Simulation summary

r2SCAN gives Zr2Ag4Zn3 (space group Fmmm) a reflectivity for light of wavelength 450 nm of 47 %, a reflectivity for light of wavelength 550 nm of 54 %, a reflectivity for light of wavelength 633 nm of 58 % and a reflectivity for light of wavelength 650 nm of 60 %.
r2SCAN gives Ca7Rh20B14 (space group Fmmm, #69) a reflectivity for light of wavelength 450 nm of 41 %, a reflectivity for light of wavelength 550 nm of 48 %, a reflectivity for light of wavelength 633 nm of 50 % and a reflectivity for light of wavelength 650 nm of 50 %.
r2SCAN predicts that Ta2Mo (space group P4/mmm) has a reflectivity for light of wavelength 450 nm of 50 %, a reflectivity for light of wavelength 550 nm of 50 %, a reflectivity for light of wavelength 633 nm of 56 % and a reflectivity for light of wavelength 650 nm of 56 %.
r2SCAN gives Ca2ZnSn3 (space group P63/mmc, #194) a reflectivity for light of wavelength 450 nm of 59 %, a reflectivity for light of wavelength 550 nm of 59 %, a reflectivity for light of wavelength 633 nm of 56 % and a reflectivity for light of wavelength 650 nm of 54 %.
r2SCAN predicts that Ca2MgPt3Zn4 (space group P-4m2) has a reflectivity for light of wavelength 450 nm of 57 %, a reflectivity for light of wavelength 550 nm of 67 %, a reflectivity for light of wavelength 633 nm of 65 % and a reflectivity for light of wavelength 650 nm of 65 %.
r2SCAN gives YSc2Ru2 (space group P4/mbm, #127) a reflectivity for light of wavelength 450 nm of 53 %, a reflectivity for light of wavelength 550 nm of 54 %, a reflectivity for light of wavelength 633 nm of 55 % and a reflectivity for light of wavelength 650 nm of 57 %.
r2SCAN predicts that Ca4Ga2N (space group I41/amd, #141) has a reflectivity for light of wavelength 450 nm of 44 %, a reflectivity for light of wavelength 550 nm of 45 %, a reflectivity for light of wavelength 633 nm of 48 % and a reflectivity for light of wavelength 650 nm of 48 %.
r2SCAN predicts that La2Zn5Sn (space group Cmcm) has a reflectivity for light of wavelength 450 nm of 55 %, a reflectivity for light of wavelength 550 nm of 55 %, a reflectivity for light of wavelength 633 nm of 54 % and a reflectivity for light of wavelength 650 nm of 54 %.
r2SCAN gives Ca2AgSi3 (space group Fmmm, #69) a reflectivity for light of wavelength 450 nm of 45 %, a reflectivity for light of wavelength 550 nm of 41 %, a reflectivity for light of wavelength 633 nm of 40 % and a reflectivity for light of wavelength 650 nm of 40 %.
r2SCAN predicts that Ti5BSb3 (space group P63/mcm, #193) has a reflectivity for light of wavelength 450 nm of 46 %, a reflectivity for light of wavelength 550 nm of 48 %, a reflectivity for light of wavelength 633 nm of 51 % and a reflectivity for light of wavelength 650 nm of 51 %.
r2SCAN gives LaMg2Zn (space group F-43m, #216) a reflectivity for light of wavelength 450 nm of 69 %, a reflectivity for light of wavelength 550 nm of 63 %, a reflectivity for light of wavelength 633 nm of 59 % and a reflectivity for light of wavelength 650 nm of 59 %.
r2SCAN gives Y2RuZn4 (space group P4/nmm, #129) a reflectivity for light of wavelength 450 nm of 56 %, a reflectivity for light of wavelength 550 nm of 53 %, a reflectivity for light of wavelength 633 nm of 59 % and a reflectivity for light of wavelength 650 nm of 58 %.
r2SCAN predicts that Y2Ag (space group Pnma, #62) has a reflectivity for light of wavelength 450 nm of 43 %, a reflectivity for light of wavelength 550 nm of 52 %, a reflectivity for light of wavelength 633 nm of 53 % and a reflectivity for light of wavelength 650 nm of 53 %.
r2SCAN gives B19′ ZrCu a reflectivity for light of wavelength 450 nm of 43 %, a reflectivity for light of wavelength 550 nm of 56 %, a reflectivity for light of wavelength 633 nm of 60 % and a reflectivity for light of wavelength 650 nm of 61 %.
r2SCAN predicts that CaCuAgSn2 (space group I-4m2, #119) has a reflectivity for light of wavelength 450 nm of 52 %, a reflectivity for light of wavelength 550 nm of 42 %, a reflectivity for light of wavelength 633 nm of 42 % and a reflectivity for light of wavelength 650 nm of 42 %.
r2SCAN predicts that Ca3AuN (space group Pnma) has a reflectivity for light of wavelength 450 nm of 31 %, a reflectivity for light of wavelength 550 nm of 13 %, a reflectivity for light of wavelength 633 nm of 18 % and a reflectivity for light of wavelength 650 nm of 23 %.
r2SCAN gives La2PtAu (space group P21/m, #11) a reflectivity for light of wavelength 450 nm of 34 %, a reflectivity for light of wavelength 550 nm of 44 %, a reflectivity for light of wavelength 633 nm of 56 % and a reflectivity for light of wavelength 650 nm of 57 %.
r2SCAN predicts that ScPdCu (space group I4mm) has a reflectivity for light of wavelength 450 nm of 40 %, a reflectivity for light of wavelength 550 nm of 36 %, a reflectivity for light of wavelength 633 nm of 31 % and a reflectivity for light of wavelength 650 nm of 31 %.
r²SCAN+rVV10 predicts that La4BiPTe2 (space group P2/m, #10) has a reflectivity for light of wavelength 450 nm of 32 %, a reflectivity for light of wavelength 550 nm of 29 %, a reflectivity for light of wavelength 633 nm of 27 % and a reflectivity for light of wavelength 650 nm of 26 %.
r2SCAN gives MgPd2Au (space group P4/mmm, #123) a reflectivity for light of wavelength 450 nm of 58 %, a reflectivity for light of wavelength 550 nm of 58 %, a reflectivity for light of wavelength 633 nm of 60 % and a reflectivity for light of wavelength 650 nm of 59 %.
r²SCAN+rVV10 gives BaAgAuSb2 (space group P4/nmm, #129) a reflectivity for light of wavelength 450 nm of 46 %, a reflectivity for light of wavelength 550 nm of 42 %, a reflectivity for light of wavelength 633 nm of 40 % and a reflectivity for light of wavelength 650 nm of 40 %.
r2SCAN predicts that ScAgAuAl (space group F-43m, #216) has a reflectivity for light of wavelength 450 nm of 43 %, a reflectivity for light of wavelength 550 nm of 53 %, a reflectivity for light of wavelength 633 nm of 55 % and a reflectivity for light of wavelength 650 nm of 56 %.
r2SCAN predicts that Ca2Pd4BiSb3 (space group P-4m2, #115) has a reflectivity for light of wavelength 450 nm of 31 %, a reflectivity for light of wavelength 550 nm of 45 %, a reflectivity for light of wavelength 633 nm of 65 % and a reflectivity for light of wavelength 650 nm of 66 %.
r2SCAN gives SrMg3In9 (space group C2/m, #12) a reflectivity for light of wavelength 450 nm of 82 %, a reflectivity for light of wavelength 550 nm of 80 %, a reflectivity for light of wavelength 633 nm of 78 % and a reflectivity for light of wavelength 650 nm of 78 %.